Crystal  Space group  System  Theory  Remark  Result
trigonal W₂Ti₂S₇Se  P3m1  (0001) biaxial strain, ε_∥ = +3%, ε_⊥ = 0  r2SCAN+D3(BJ)  without LO-TO splitting  ω_max(Γ) 415 1/cm
tetragonal AgHg₂AlTe₄  I4̄2m  6 GPa  r2SCAN  without LO-TO splitting  ω_max(Γ) 342 1/cm
zircon LuVO₄  -  +2.4% biaxial strain parallel to (001)  r2SCAN  -  strain energy 11.64 meV per atom; average in-plane stress (σ_xx + σ_yy)/2 (tensile > 0) 5.750 GPa
trigonal Mo₃IrRuAl₃  P3m1  -  PET-OMAD-S (machine-learned potential)  -  cell volume per atom 15.3 Å³ per atom
Mg2AgGaTe4  I-42m  -  r2SCAN  -  conduction-band effective mass 0.17 m_0
monoclinic BaNb₂O₆  C2/m  -  PBEsol  -  conduction-band effective mass 1.03 m_0
Sc2HfRh2  P-3m1  -  PBEsol  -  mean density of states in a window of roughly ±0.2 eV centred on E_F 0.665 states/eV per atom; G_VRH 44.24 GPa; Young's modulus (Voigt–Reuss–Hill average) 118.5 GPa; c11 188.9 GPa; c12 94.65 GPa; c13 100.5 GPa
rhombohedral NaIrS₂  R3̄m  -  PBEsol  -  orientationally averaged effective hole mass (harmonic average) 0.922 m_0; G_VRH 38.38 GPa; Young's modulus (Voigt–Reuss–Hill average) 98.38 GPa; c11 189.2 GPa; c12 62.72 GPa
orthorhombic RbKScF₅  Pmmm  in the RbKAlF₅ lattice  HISS+SOC  -  calculated electronic band gap 10.22 eV
YNiAs  P63/mmc  -  r2SCAN  -  lowest optical phonon frequency at Γ (imaginary shown as negative) 79.75 1/cm
Mg3Al3Sb3SO2  Cm  -  HSE06  doubtful: the cell's symmetry or starting geometry may have kept it from a lower structure  formation energy -1.06 eV atom⁻¹
tetragonal ScB₃N₄  P4̄m2  -  r2SCAN  -  calculated electronic band gap 0.29 eV
monoclinic AlIn₃N₂PAs  Pm  -  MACE-MPA-0 (machine-learned potential)  -  max. Γ phonon freq. (computed cell) 522.7 1/cm; formation energy referenced to the Pmm2 phases of In₄N₂PAs and Al₄N₂PAs 26.29 meV per atom
orthorhombic Sc₂AlN₃  Immm  ε_[010] = +1.2%, uniaxial  SevenNet-l3i5 (machine-learned potential)  -  cell volume per atom 10.7 Å³ per atom
Ru2AlGa  P4/mmm  -  LDA  -  formation energy -0.49 eV atom⁻¹
ZrS  P4/nmm  -0.8% biaxial strain in the (110) plane  r2SCAN  doubtful  mean Fermi velocity ⟨v_F⟩ 4.844 10⁵ m/s
tetragonal La₃FeIn  P4mm  -  AM05  -  formation energy -0.17 eV atom⁻¹
tetragonal In₄GaN₅  I4̄  -  PET-MAD-S 1.6 (machine-learned potential)  without LO-TO splitting  ω_max(Γ) 614 1/cm
GaBP2  P3m1  -1.5% biaxial strain in the (0001) plane  LDA  -  cell volume per atom 14.9 Å³ per atom
tetragonal HfTaIr₄Zn₂  P4/mmm  -  r2SCAN  -  formation energy -0.71 eV atom⁻¹
HT-TiPtGe  -  -  PET-OMAD-S (machine-learned potential)  -  cell volume per atom 15.3 Å³ per atom
rhombohedral FeCr₂SnO₆  R3  -  TASK  -  net magnetic moment μ 0.20 Bohr magnetons per atom
tetragonal SrFeN  P4/nmm  -  PBEsol  without LO-TO splitting  ω_max(Γ) 734 1/cm
Nb3VC2Si2  Pm  -  HSE06  -  cell volume per atom 13.2 Å³ per atom